When the dissociative ionization channel e⁻ + [ZnBr₂]2(g) → ZnBr₂⁺(g) + ZnBr₂(g) + 2 e⁻ is calculated with B2GP-PLYP-D3(BJ)//ωB97X-D3(BJ) (remark: not checked against measurements), the thermochemical threshold energy at 0 K is 11.69 eV.

We ran ωB97M-V//ωB97X-D3(BJ) on the gas-phase dissociative ionization e⁻ + ZrCpMe2 → ZrMe2 + Cp⁺ + 2 e⁻ (remark: not checked against measurements; a ground state's spin is unsure) and found that its thermochemical threshold energy at 0 K is 12.94 eV.

When the gas-phase dissociative ionization e⁻ + Si(OEt) → Si + OEt⁺ (rearranged) + 2 e⁻ is calculated with PBE0-D3(BJ)//ωB97X-D3(BJ) (remark: not checked against measurements), the thermochemical threshold energy at 0 K is 10.77 eV.

We ran PBE0-D3(BJ)//ωB97X-D3(BJ) on F⁻ formation from gaseous (COF)₂ by electron-induced ion-pair dissociation, leaving OCFCO⁺ (parent molecule: oxalyl fluoride) (remark: not checked against measurements) and found that its thermochemical threshold energy at 0 K is 10.59 eV.